formula; space group; system; functional; remark; result
five-coordinate site of GaF3(01-12); -; reaction Ga* + 3 F* + 2 THF(g) → Ga vacancy + GaF3(THF)2(g) at a top Ga atom (originally bonded to 5 F), 2.01 nm² surface cell; HSE06-D3(BJ)//r2SCAN+rVV10; not checked against measurements; overall reaction energy per atom removed 2.17 eV
monoclinic HfO2; -; Mg substitutional on Hf neighboring the H interstitial, net magnetization 0 μB (q = +1), 1 μB (q = 0); DFT (r2SCAN); "one charge is never the lowest (negative U); one vibration describes it poorly; such values missed their lab check"; "effective phonon energy (charge +1, along the +1/0 configuration coordinate) 70 meV; Huang Rhys factor (charge 0, from the geometry of charge +1) 150; effective phonon energy (charge 0, along the +1/0 configuration coordinate) 24 meV"
amorphous indium-gallium oxide (1:2 In:Ga); -; In atom (bonded to 6 O at 2.11 to 2.29 Å) (the lower in coupling of 2 such), pristine structure from quench run 5; r2SCAN with semicore states; "such values missed their lab check, which had only other elements; a learned potential made the glass"; quadrupole coupling C_Q of ¹¹⁵In -132 MHz
HfZrO4; Pc; Mg on Hf's site next to Y on Zr's site, an ordered alloy, in its lowest form at each charge; DD-r2SCAN; not checked against measurements; "relaxation volume (charge -1, Fermi level at the valence band top) 7.0 Å³; relaxation volume (charge -1, Fermi level at the conduction band bottom) 4.9 Å³; slope of the formation energy with tensile biaxial strain in the (001) plane (charge -1, Fermi level at the valence band top) -129 meV/%; slope of the formation energy with tensile strain under uniaxial stress along [100] (charge -1, Fermi level at the valence band top) 15 meV/%"
gaseous Te(NH2)2; -; name: diamidotellurium; binary-encounter-Bethe (BEB) theory on G0W0 levels//ωB97X-D3(BJ); not checked against measurements; "total electron-impact ionization cross section at 10 eV 0.672 Å²; total electron-impact ionization cross section at 12 eV 1.65 Å²; total electron-impact ionization cross section at 15 eV 3.29 Å²; total electron-impact ionization cross section at 20 eV 5.71 Å²; total electron-impact ionization cross section at 30 eV 8.86 Å²; total electron-impact ionization cross section at 50 eV 11.0 Å²"
rutile TiO2; P42/mnm; vacancy of Ti, net spin 1 μB at charge -1 and 0 μB at charge -2, in a metastable form at charge -2; DFT (r2SCAN); "one charge is never the lowest (negative U); depends on the cell's size; this method missed its lab check"; "transition level above valence band (-1/-2) 0.88 eV; transition level below conduction band (-1/-2) 1.34 eV"
Si(100)-(2×1) with two H atoms per dimer, one at each end; -; "C atom (in C6H18N3Zr; bonded to 3 H and N; one of 6 alike) of the adsorbed product of the step Si-H* + Zr(NMe2)4 → Si-Zr(NMe2)3* + HNMe2, 0.85 nm⁻² coverage"; r2SCAN ΔSCF on r2SCAN+rVV10 geometries; "not checked against measurements; the product may have lower forms"; "core-level C 1s binding-energy shift (relative to C bonded to 3 H and N in gaseous Zr(NMe2)4, a mean over 8 such atoms) 0.07 eV; initial-state part of the C 1s shift (relative to C bonded to 3 H and N in gaseous Zr(NMe2)4, a mean over 8 such atoms) 1.06 eV; final-state (screening) part of the C 1s shift (relative to C bonded to 3 H and N in gaseous Zr(NMe2)4, a mean over 8 such atoms) -0.99 eV"
wurtzite GaN; -; Fe substitutional on Ga neighboring a Si substitutional on Ga, charge 0, C1 symmetry, local vibrational mode: the highest of 8, mainly a stretch of N-Si; DFT (r2SCAN); -; "isotope shift of the harmonic wavenumber (³⁰Si in place of ²⁸Si at the defect's Si) -6.8 cm-1; isotope shift of the harmonic wavenumber (¹⁵N in place of ¹⁴N at an N 1.74 Å from the defect's Si) -18.4 cm-1"
a free-standing (011) film of 8 cation layers cut from polar orthorhombic (Pca21) ZrO2; -; polar axis c, at -3% biaxial strain, bare; r2SCAN+rVV10; not checked against measurements; "in-plane stress along the cell's 5.12 Å edge (of the equally strained bulk crystal, positive if tensile) -12.80 GPa; in-plane stress perpendicular to the cell's 5.12 Å edge (of the equally strained bulk crystal, positive if tensile) -10.58 GPa; in-plane shear stress magnitude along the cell's 5.12 Å edge (of the equally strained bulk crystal) 0.00 GPa"
sapphire (Al2O3); -; Hf substitutional on Al neighboring an Al vacancy, charge -1, spin 1/2, about C1 symmetry, nucleus: Al with 6 O at 1.88 to 1.94 Å, part of the defect, 3.66 Å from the atom with the most spin; r2SCAN on HSE06 geometries; the isotropic part lacks core polarization; "isotropic ²⁷Al hyperfine coupling a -0.61 MHz; axial ²⁷Al hyperfine coupling b (A∥ = a + 2b) 0.34 MHz"
MgO(111), hydroxylated, bridging OH at 13.1 per nm²; -; etch step *Mg + *OH + HI(g) → *Mg-I + H2O(g) (HI turning OH into H2O), 0.91 nm² surface cell; HSE06-D3(BJ)//r2SCAN+rVV10; not checked against measurements; reaction energy (from the separated reactants to the separated products) -0.76 eV
amorphous indium-zinc oxide (2:1 In:Zn); -; O atom (of those within 4 Å) whose 1s level changes most at an O vacancy (charge +2); r2SCAN with half a core hole; "such values missed their lab check; a learned potential made the glass; some sites aren't minima in HSE06; some sites include a lasting rearrangement of the glass"; "shift of the onset of the O K-edge absorption (relative to the same atom without the defect, mean over the 4 sites where it's bonded to 3 In) -0.27 eV; shift of the onset of the O K-edge absorption (relative to the same atom without the defect, mean over the 9 sites where it's bonded to 3 In and 1 Zn) -0.23 eV; shift of the onset of the O K-edge absorption (relative to the same atom without the defect, mean over the 12 sites where it's bonded to 4 In) -0.34 eV; shift of the centroid of the O K-edge absorption (relative to the same atom without the defect, mean over 35 sites) -0.19 eV; shift of the centroid of the O K-edge absorption (relative to the same atom without the defect, lowest of 35 sites) -0.88 eV; shift of the centroid of the O K-edge absorption (relative to the same atom without the defect, highest of 35 sites) 0.39 eV"
Rh; Fm-3m; V on Rh's site at the 1/2⟨110⟩ edge dislocation, Burgers vector 1/2⟨110⟩, line along ⟨112⟩, glide plane (111), one defect per 9.3 Å of line; DFT-PBEsol; the same calculation in r2SCAN missed its lab check in other metals; binding energy to the dislocation (positive if they attract) 0.17 eV
4H-SiC; -; O substitutional on C neighboring a C vacancy, hk configuration on C sites, total magnetic moment 1 μ_B for q = +1 and 0 μ_B for q = 0; HISS; -; "mass-weighted displacement ΔQ between the charge states (+1/0) 1.39 amu^½ Å; largest displacement of an atom between the charge states (+1/0) 0.21 Å"
Zn-doped monoclinic Hf0.5Zr0.5O2 (P21/c) with Zn on 3.12% of cation sites and charge-compensating vacancies on 1.56% of O sites; -; epitaxial constraint: polar phase (001), biaxial strain -2%, orientation of lowest energy for this phase, 1 SQS, Zr16Hf15ZnO63; DFT (LDA); not checked against measurements; energy relative to the polar Pca21 film -30.0 meV per formula unit
ceria (CeO2); Fm-3m; B on O's site, with chemical potentials relative to the elements of 0 eV for B and 0 eV for O; r2SCAN with HSE06 band edges; "an unsure finite-size correction; not checked against measurements"; "formation energy with Fermi level at valence band top (charge +5) -10.10 eV; formation energy with Fermi level in mid gap -1.03 eV"